Calculated properties

harmonic transition-state theory on rev-vdW-DF2 gives the reaction MoH2(cyclo[C(CH2CH2)CHCHCHCH])(EtCp)* → MoH2(EtCp)* + cyclo[C(CH2CH2)CHCHCHCH]* on Mo(110) (remark: this method missed its lab check on barriers) a log₁₀ of the forward rate constant k_f (s⁻¹) at 200 °C of 10.3, a log₁₀ of the forward rate constant k_f (s⁻¹) at 300 °C of 10.8, a log₁₀ of the forward rate constant k_f (s⁻¹) at 400 °C of 11.2 and a log10 of the site-normalized backward rate constant in s⁻¹ at unit coverages, 300 °C of 6.7.